Computed values

With GGA-PBEsol, we obtain for the cubic FeMn (110) surface in Pm-3m (5.9 Å thin film) a ⟨dNN⟩ of 2.359 Å, a slab thickness between the outermost nuclei of 3.836 Å and a min. internuclear distance of 2.351 Å. With PBE+D3(BJ), we obtain for a sheet of NaBiCl4 in C2/m (2 layers) a ⟨dNN⟩ of 2.728 Å, a distance between the outermost atomic planes of 8.948 Å and an average layer spacing d_avg of 5.783 Å. With GGA-PBE, we obtain for the orthorhombic NiRu5 (100) surface in Pmn21 (8.1 Å thin film) a ⟨dNN⟩ of 2.542 Å, a slab thickness between the outermost nuclei of 6.629 Å and a min. internuclear distance of 2.482 Å. With GGA-PBEsol, we obtain for a slab model of the (100) surface of AlMnY (film thickness ~10 Å, plane indexed on the ordered lattice, Pb replacing the outermost Al atoms) a ⟨dNN⟩ of 2.614 Å, a distance between the outermost atomic planes of 9.153 Å and a nearest-neighbour separation between a substitutional atom and the host film of 2.657 Å. With GGA-PBE, we obtain for the B19 IrMo (001) surface in Pmma (9.7 Å thin film) a ⟨dNN⟩ of 2.705 Å, a slab thickness between the outermost nuclei of 7.829 Å and a min. internuclear distance of 2.689 Å. With r2SCAN meta-GGA, we obtain for the trigonal Zn2MgSe3 (11-20) surface in P3m1 (6.1 Å thin film) a ⟨dNN⟩ of 2.422 Å, a slab thickness between the outermost nuclei of 4.472 Å and a min. internuclear distance of 2.376 Å. With GGA-PBEsol, we obtain for the trigonal lithium thiogallate (11-20) surface in P3m1 (11.4 Å thin film) a ⟨dNN⟩ of 2.255 Å, a slab thickness between the outermost nuclei of 10.57 Å and a min. internuclear distance of 2.140 Å. With GGA-PBE, we obtain for the monoclinic FeCo (100) surface in C2/m (16.9 Å thin film) a ⟨dNN⟩ of 2.422 Å, a slab thickness between the outermost nuclei of 15.55 Å and a min. internuclear distance of 2.375 Å. With GGA-PBEsol, we obtain for orthorhombic calcium chloride in Pnnm a ⟨dNN⟩ of 2.719 Å and a mean bond length at the Cl site for 3-fold coordination of 2.721 Å. Calculations on the monoclinic ordered SrHf0.5Zr0.5O3 (001) surface in P21/c (5.9 Å thin film) with GGA-PBE yield a ⟨dNN⟩ of 2.092 Å, a slab thickness between the outermost nuclei of 4.815 Å and a min. internuclear distance of 1.936 Å. Calculations on the monoclinic Cu3Ag2Ni (100) surface in C2/m (11.9 Å thin film) with GGA-PBEsol yield a ⟨dNN⟩ of 2.546 Å, a slab thickness between the outermost nuclei of 10.77 Å and a min. internuclear distance of 2.467 Å. With GGA-PBEsol, we obtain for the orthorhombic molybdenum diphosphide (010) surface in Cmc21 (16.7 Å thin film) a ⟨dNN⟩ of 2.268 Å, a slab thickness between the outermost nuclei of 15.66 Å and a min. internuclear distance of 2.153 Å. Calculations on the orthorhombic SnCuAg2 (100) surface in Pmn21 (6.9 Å thin film) with GGA-PBEsol yield a ⟨dNN⟩ of 2.787 Å, a slab thickness between the outermost nuclei of 4.946 Å and a min. internuclear distance of 2.731 Å. With PBE+D3(BJ), we obtain for a two-dimensional crystal of monoclinic Hf3S4Se2 in Cm (number of layers: 1) a ⟨dNN⟩ of 2.570 Å, a distance between the outermost atomic planes of 3.087 Å, a unit-cell edge length a of 3.655 Å and a unit cell dimension b of 18.96 Å. With GGA-PBE, we obtain for the rhombohedral B2NP (11-20) surface in R3m (8.7 Å thin film) a ⟨dNN⟩ of 1.637 Å, a slab thickness between the outermost nuclei of 8.133 Å and a min. internuclear distance of 1.486 Å. With GGA-PBEsol, we obtain for the C16 CuAl2 (101) surface (5.6 Å thin film) a ⟨dNN⟩ of 2.473 Å, a slab thickness between the outermost nuclei of 4.223 Å and a min. internuclear distance of 2.418 Å. Calculations on the orthorhombic ordered Ba3Si0.5Ge0.5I2 (010) surface in Fdd2 (10.7 Å thin film) with GGA-PBE yield a ⟨dNN⟩ of 3.323 Å, a slab thickness between the outermost nuclei of 7.349 Å and a min. internuclear distance of 3.075 Å. Calculations on the tetragonal IrLaSi3 (100) surface in I4mm (6.4 Å thin film) with GGA-PBEsol yield a ⟨dNN⟩ of 2.513 Å, a slab thickness between the outermost nuclei of 4.381 Å and a min. internuclear distance of 2.308 Å. Calculations on the β-AlGaO3 (100) surface (5.9 Å thin film) with GGA-PBE yield a ⟨dNN⟩ of 1.856 Å, a slab thickness between the outermost nuclei of 4.068 Å and a min. internuclear distance of 1.835 Å. With GGA-PBEsol, we obtain for the tetragonal Mn2CsP2 (101) surface in I4/mmm (10.9 Å thin film) a ⟨dNN⟩ of 2.472 Å, a slab thickness between the outermost nuclei of 9.637 Å and a min. internuclear distance of 2.190 Å. Calculations on a (010) film of Zn2Al3 (about 14 Å thick ({110} on the underlying cubic axes), with Ga for the outermost Al) with GGA-PBEsol yield a ⟨dNN⟩ of 2.783 Å, a distance between the outermost atomic planes of 12.77 Å and a nearest-neighbour separation between a substitutional atom and the host film of 2.791 Å. Calculations on the rhombohedral Ge2SiC (11-20) surface in R3m (8.8 Å thin film) with DFT-LDA yield a ⟨dNN⟩ of 2.001 Å, a slab thickness between the outermost nuclei of 8.346 Å and a min. internuclear distance of 1.781 Å. Calculations on the (110) surface of BaThTe4 in C2/m (11.4 Å film) with r2SCAN meta-GGA yield a ⟨dNN⟩ of 3.079 Å, a slab thickness between the outermost nuclei of 10.30 Å and a min. internuclear distance of 2.826 Å. Calculations on a two-dimensional crystal of monoclinic MoTaSe4 in C2/m (3-layer slab) with PBE+D3(BJ) yield a ⟨dNN⟩ of 2.553 Å, a distance between the outermost atomic planes of 15.98 Å and an average layer spacing d_avg of 6.305 Å.